AlH2(hfac) adsorbed on Al/Cu-terminated θ-CuAl2(101), hfac: hexafluoroacetylacetonate / optB88-vdW//rev-vdW-DF2 (remark: the same calculation in rev-vdW-DF2 missed its lab check on binding energies) / ΔG of adsorption at 200 °C and a pressure of 10 Pa, harmonic adsorbate model: -0.68 eV / ΔG of adsorption at 300 °C and a pressure of 10 Pa, harmonic adsorbate model: -0.37 eV / ΔG of adsorption at 400 °C and a pressure of 10 Pa, harmonic adsorbate model: -0.06 eV
O2 on Al/Ru-terminated RuAl(110) / rev-vdW-DF2 (remark: this method missed its lab check on binding energies; some starts fell apart, so it may be short-lived) / ΔG of adsorption at 200 °C and a pressure of 10 Pa, harmonic adsorbate model: -1.07 eV / ΔG of adsorption at 300 °C and a pressure of 10 Pa, harmonic adsorbate model: -0.82 eV / ΔG of adsorption at 400 °C and a pressure of 10 Pa, harmonic adsorbate model: -0.58 eV